{"formula": "monoclinic HfO2", "sg": "P21/c", "case": "interstitial H, charge +1", "xc": "DFT (r2SCAN)", "on-site IFC of H (softest axis) [eV/Å²]": 2.1, "on-site force constant of H along the intermediate principal axis [eV/Å²]": 3.2, "H self-force constant along the stiffest principal axis [eV/Å²]": 42.6}
{"formula": "zinc-blende Ge0.5Si0.5", "case": "H at an interstitial site, ordered model, q = +1", "xc": "DFT (PBEsol)", "remark": "rough, as an atom is too loosely held to be harmonic", "on-site IFC of H (softest axis) [eV/Å²]": 0.3, "on-site force constant of H along the intermediate principal axis [eV/Å²]": 0.3, "H self-force constant along the stiffest principal axis [eV/Å²]": 14.1}
{"formula": "gallium(III) phosphide", "case": "H-for-P substitution, charge q = 0, off-site relaxation of H, quasi-interstitial beside the vacant site", "xc": "DFT (PBEsol)", "on-site IFC of H (softest axis) [eV/Å²]": 1.5, "on-site force constant of H along the intermediate principal axis [eV/Å²]": 1.9, "H self-force constant along the stiffest principal axis [eV/Å²]": 3.2}
{"formula": "alpha-Al2O3", "sg": "R-3c", "case": "H on O's site, charge -1, H relaxed off the site, like an interstitial beside a vacancy", "xc": "DFT (PBEsol)", "on-site IFC of H (softest axis) [eV/Å²]": 3.9, "on-site force constant of H along the intermediate principal axis [eV/Å²]": 5.7, "H self-force constant along the stiffest principal axis [eV/Å²]": 14.9}